Calculated properties

Calculations on the reaction Rh(MeCp)(chd)* → Rh(MeCp)* + chd* on Rh(100) (chd: 1,3-cyclohexadiene) with harmonic transition-state theory on r²SCAN+rVV10//rev-vdW-DF2 (remark: the same calculation in rev-vdW-DF2 missed its lab check on barriers; an adsorbed state has a lower form, perhaps behind a barrier; the path may rise further; only an estimate, as no saddle converged) yield a log10(k_1/s⁻¹), forward step, T = 200 °C of 8.3, a log10(k_1/s⁻¹), forward step, T = 300 °C of 9.0 and a log10(k_1/s⁻¹), forward step, T = 400 °C of 9.5.

With harmonic transition-state theory on RPBE//rev-vdW-DF2, we obtain for CH3CH(CH3)OH* → CH3C(CH3)OH* + H* on Ru(0001) precovered with 9.8 CO/nm² (slab area 1.02 × 10⁻¹⁴ cm² per cell) (remark: the barrier may be too high, as the path starts above the reactants' lowest state; the barrier may be too low, as DFT didn't follow the whole path; may be too fast, as any rise to the separated fragments isn't counted; the reactant is unbound in this method, so this means little) a log10(k_1/s⁻¹), forward step, T = 200 °C of 0.1, a log10(k_1/s⁻¹), forward step, T = 300 °C of 2.3 and a log10(k_1/s⁻¹), forward step, T = 400 °C of 3.8.